cubic TiN (Fm-3m), suspended (100)-oriented film, 1.06 nm in thickness,, 5 atomic layers thick, top surface covered by an ordered hydrogen overlayer at 5.6 atoms nm⁻² by RPBE on rescaled r2SCAN geometries (remark: not checked against measurements) => adsorption energy per H atom (against ½ H2, negative if bound, without zero-point energy) 0.60 eV